Bi₆NpO₁₂ in R3̄, No. 148 | DFT (r2SCAN) (remark: the magnetic order is undecided) | net spin moment: 0.1 μB/atom
Ga₅As₃Se₃ in Cm, No. 8 | DFT (r2SCAN) | net spin moment: 0.0 μB/atom
Pb4As3 in R-3m | rev-vdW-DF2 | net spin moment: 0.0 μB/atom
Ba₅In₄Sb₆ in Pmmn, No. 59 | r2SCAN+rVV10 | net spin moment: 0.0 μB/atom